[PBEsol] orthorhombic Al3TaTi2 [Pmmm, No. 47], (100)-plane biaxial strain: +1%: atomic volume = 16 Å3/atom
[LDA] monoclinic ordered In0.5Al1.5O3 [Cm, No. 8]: direction-averaged hole mass m_h (harmonic mean) = 5.486 m0
[PBEsol] rhombohedral ordered Cd0.2Zn0.8S [R3m, No. 160]: atomic volume = 20 Å3/atom
[GFN1-xTB (tight binding)] WZ gallium arsenide, uniaxially strained by -2.25% along [11-20], zero transverse strain: lowest optical phonon frequency at Γ (imaginary shown as negative) = 44.73 cm^-1
[PBE] MnP-type palladium monosilicide, (001)-plane biaxial strain: +0.75%: distance from Pd to its farthest first-shell neighbor = 2.924 Å, (001) out-of-plane strain = -0.736 %
[r2SCAN0] hexagonal ordered In0.5Ga0.5S0.5Se0.5 [P-6m2, No. 187], pressure: 4 GPa: computed E_g^dir = 2.650 eV
[SevenNet-l3i5 (machine-learned potential)] monoclinic PNbSb2O10 [Pm, No. 6]: lowest optical phonon frequency at Γ (imaginary shown as negative) = -193.5 cm^-1
[r²SCAN] TaAl [Cmmm] (remark: without LO-TO splitting): highest phonon wavenumber at q = 0 (without LO–TO splitting) = 311 cm^-1
[PET-MAD-S 1.6+D3(BJ) (machine-learned potential)] trigonal ordered Hf0.25Zr0.25Ti0.5S2 [P3m1, No. 156], (0001)-plane biaxial strain: +4.5%: atomic volume = 22 Å3/atom
[r²SCAN] HfTaMoC3 [P-3m1], -2.25% uniaxial strain along [11-20]: unit-cell edge length a = 3.170 Å, cell length c = 15.59 Å, mass density = 12.20 g/cm3, avg. NN distance r_NN = 2.208 Å, shortest Ta–neighbor distance in the first coordination shell = 2.212 Å, distance from Ta to its farthest first-shell neighbor = 2.237 Å
[PBE] cubic PtTiSi [F-43m, No. 216], -2.4% biaxial strain in (001), no Poisson relaxation: static relative permittivity = 22
[PBE+D3] tetragonal ordered Cd0.5Hg0.5BrI [P-4m2, No. 115], uniaxial strain ε = +0.5% along [110]: computed E_g^dir = 1.185 eV
[PBEsol] tetragonal Sc2LaS4I [P4/mmm, No. 123], lattice parameters set to LaSc2S4Br values: avg. NN distance r_NN = 2.552 Å, mean bond length between the I site and its 2 nearest neighbours = 2.720 Å
[LAK] rhombohedral Sn2Au7Rb4 [R-3m, No. 166]: DOS near E_F (about ±0.4 eV) = 0.250 states/eV per atom
[revPBE] rhombohedral Ag2AuIrLu4 [R-3m, No. 166], uniaxial strain ε = -1.2% along [0001]: DOS near E_F (about ±0.2 eV) = 0.598 states/eV per atom, energy relative to the unstrained structure = 1.064 meV atom⁻¹, uniaxial stress (tension positive) = -1.647 GPa
[PET-OMat-S (machine-learned potential)] cubic AgSe [F-43m, No. 216] (remark: without LO-TO splitting): highest phonon wavenumber at q = 0 (without LO–TO splitting) = 153 cm^-1
[rev-vdW-DF2] ZrHfS2Se2 [P-3m1] (remark: doubtful: it includes the strain energy of another functional's geometry): formation enthalpy = -1.6 eV/atom
[PBE] rhombohedral ordered Sc0.4In0.4Al0.2N [R3m, No. 160], (0001)-plane biaxial strain: +1.2%: energy relative to the unstrained structure = 4.413 meV atom⁻¹, average of the two in-plane principal stresses (tension taken as positive) = 4.974 GPa
[PBEsol] hcp thulium, uniaxial strain ε = -2% along [11-20]: cell length c = 5.766 Å, mass density = 9.143 g/cm3, avg. NN distance r_NN = 3.449 Å, shortest Tm–neighbor distance in the first coordination shell = 3.449 Å, distance from Tm to its farthest first-shell neighbor = 3.538 Å, average Poisson strain = 0.664 %; vs measured: unstrained Tm (P63/mmc): density = 9.32 g/cm³; unstrained Tm (hcp, P63/mmc): a = 3.538, c = 5.555 Å
[r²SCAN] tetragonal ordered InP0.6As0.4 [I-4m2, No. 119]: C33 = 91.59 GPa, C44 = 42.47 GPa, Poisson's ratio (Hill) = 0.285, Vickers hardness H_V from an empirical formula = 4.832 GPa, longitudinal acoustic velocity (polycrystalline average) = 4.589 km/s, speed of sound (shear waves, polycrystal) = 2.515 km/s
[rVV10] hexagonal B2NP [P-6m2, No. 187] (remark: without LO-TO splitting): highest phonon wavenumber at q = 0 (without LO–TO splitting) = 1328 cm^-1
[LDA] monoclinic ordered Al0.25Ga0.75As [Pm, No. 6]: mass density = 4.980 g/cm3, avg. NN distance r_NN = 2.435 Å
[PET-OMat-S (machine-learned potential)] CoCu3 [R-3m]: bulk elastic modulus = 153 GPa
[r²SCAN] Sr2BiTaO6 [Pmm2]: lowest optical phonon frequency at Γ (imaginary shown as negative) = -93.05 cm^-1